## Rb3ScCl6 (Fm-3m), holes
r²SCAN + spin-orbit coupling results
Seebeck coefficient at 600 K (doping 1e+18 per cm³): 802 μV/K
Seebeck coefficient at 600 K (doping 1e+19 per cm³): 603 μV/K
Seebeck coefficient at 600 K (doping 1e+20 per cm³): 405 μV/K
Seebeck coefficient at 600 K (doping 1e+21 per cm³): 205 μV/K

## tantalum monoboride (No. 63)
DFT-r2SCAN results
electron phonon coupling lambda: 0.25
three lowest branches share of lambda: 34 %
superconducting temperature: 0.00 K
superconducting temperature anisotropic: 0.00 K
Sommerfeld coefficient with phonon enhancement: 1.2 mJ/(K² mol of formula units)
states of both spins at Fermi level: 0.20 per eV per atom
lab value: superconducting temperature = 4 K

## vanadium(III) oxyfluoride (No. 4)
r²SCAN+U results
rms displacement at 298 K (F, a): 0.090 Å
rms displacement at 298 K (F, b): 0.094 Å
rms displacement at 298 K (F, c): 0.078 Å

## AlIn2O6Sc (No. 146), at 600 kelvin
DFT-r2SCAN results
frequency below which heat is carried (50%): 71 cm-1
frequency below which heat is carried (90%): 141 cm-1

## zinc orthotitanate (No. 74), holes
r²SCAN + spin-orbit coupling results
highest power factor over relaxation time (300 K): 6.0 ×10¹⁰ W/(m K² s)
highest power factor over relaxation time (600 K): 22 ×10¹⁰ W/(m K² s)
highest power factor over relaxation time (900 K): 36 ×10¹⁰ W/(m K² s)

## BaSrCuO3 (C2/m), at 300 K
DFT-r2SCAN results
cubic forces at classical thermal displacements percent of harmonic: 18
four phonon percent of heat carrying phonons scattering: 4
tunnelling percent of conductivity: 6

## AsIn3Te4Zn (No. 1), mobile electrons
HSE06 + spin-orbit coupling results
Seebeck coefficient at 600 K (doping 1e+18 per cm³): -304 μV/K
Seebeck coefficient at 600 K (doping 1e+19 per cm³): -137 μV/K
Seebeck coefficient at 600 K (doping 1e+20 per cm³): -97 μV/K

## Er2O4Sr (No. 62)
DFT-r2SCAN results
mean phonon frequency (Sr): 144 cm-1
mean phonon frequency (Er): 144 cm-1
mean phonon frequency (O): 387 cm-1

## gallium(III) telluride (No. 9), Ga 2p XPS peak, reference: gallium, in space group 64
DFT-r2SCAN results
binding energy from the valence band top: 1117.22 eV
binding energy shift: 0.82 eV
initial state part of the shift: 0.23 eV
screening part of the shift: 0.60 eV

## Ag2BiLaS4 (No. 10), mobile electrons
r²SCAN + spin-orbit coupling results
remark: The undoped crystal's own electrons and holes change the coefficient by 10 μV/K or more up to 10¹⁹ per cm³ at 900 K, and the second set's often at heavier doping and lower temperature too. Those values hang on the gap, and on giving electrons and holes the same relaxation time. r2SCAN usually makes a gap too narrow. HSE06 gives these bands a gap of 1.05 eV
Seebeck coefficient at 300 K (doping 1e+18 per cm³): -447 μV/K
Seebeck coefficient at 300 K (doping 1e+19 per cm³): -257 μV/K
Seebeck coefficient at 300 K (doping 1e+20 per cm³): -109 μV/K
Seebeck coefficient at 300 K (doping 1e+21 per cm³): -26 μV/K

## N3ScTi2 (No. 71)
DFT-r2SCAN results
phonon-limited resistivity at 300 K: 19.0 μΩ cm

## SCBO (No. 121), at 300 kelvin
DFT-r2SCAN results
frequency below which heat is carried (50%): 115 cm-1
frequency below which heat is carried (90%): 412 cm-1